Calculated properties

When Ga₅InTeSe₃S₂ (space group #8) is calculated with HSE06+D3(BJ) (remark: doubtful: it includes the strain energy of another functional's geometry), the mixing energy relative to InGa₅TeSe₅ and InGa₅TeS₅ in the Cm structure is 1.275 meV per atom.